Simulation summary

formula  space group  system  method  remark  surface energy [J/m²]
Ag7Cu  P4/mmm  (110) surface, 8.1 Å film  hybrid DFT (HSE06)  doubtful: it includes the strain energy of another functional's geometry  0.89